When AlAuS₂ in P4₂/m is calculated with DFT-PBEsol, the Debye temperature from elastic constants is 146.1 K. When ordered W₁.₅Mo₁.₅Al in P4̄m2 is calculated with PET-OMat-S (machine-learned potential), the stiffness matrix element C44 is 120.6 GPa, the Poisson's ratio (Voigt–Reuss–Hill average) is 0.390, the speed of sound (longitudinal, polycrystalline) is 4.989 km/s, the transverse acoustic velocity vT in polycrystalline form is 2.122 km/s and the Debye temperature from elastic constants is 285.9 K. We ran PET-OMat-S (machine-learned potential) on YRuP in P-62m and found that its G_VRH is 74.93 GPa, its aggregate Young's modulus Y (VRH) is 189.9 GPa, its stiffness matrix element C11 is 218.8 GPa, its stiffness matrix element C12 is 76.98 GPa, its stiffness matrix element C13 is 102.8 GPa and its stiffness matrix element C33 is 223.6 GPa. We ran DFT-PBEsol on AlMn₂Si in I4mm and found that its minimum optical phonon frequency ω_min at the Γ point (imaginary modes negative) is 175.3 cm^-1. We ran RPA@PBEsol on Al₆FeMn₃Ni₂ in Cmmm (remark: doubtful: it includes the strain energy of another functional's geometry) and found that its formation energy referenced to the P4/mmm phases of MnFeAl₂ and MnNiAl₂ is -7.166 meV/atom. We ran DFT-r2SCAN on Ag₂AsF₅O in Imm2 and found that its conduction-band effective mass is 0.53 m₀. When F₆GeSr in Fm3̄m is calculated with BEEF-vdW, the volume is 19.6 Å³/atom. When Ba₂PdSr₃ in Immm is calculated with DFT-HSE06, the Debye temperature from elastic constants is 138.4 K. When ordered Ga₀.₈Al₀.₂N in R3m is calculated with DFT-PBEsol, the conduction-band effective mass is 0.19 m₀. We ran rVV10 on Li2HfCl6 in R-3 (-3% uniaxial strain along [11-20], other dimensions held) (remark: without LO-TO splitting) and found that its highest-frequency Γ mode without LO–TO splitting is 328 cm^-1. When InLiS₂ in P4̄m2 is calculated with PBEsol+D3(BJ), the E_f is -1.03 eV/atom. When AuMg₂Sr in Cmcm is calculated with DFT-HSE06, the DOS near EF (about ±0.2 eV) is 0.448 states/eV per atom, the G_VRH is 19.66 GPa, the aggregate Young's modulus Y (VRH) is 49.76 GPa, the Poisson's ratio (Voigt–Reuss–Hill average) is 0.266, the speed of sound (longitudinal, polycrystalline) is 3.434 km/s and the transverse acoustic velocity vT in polycrystalline form is 1.940 km/s.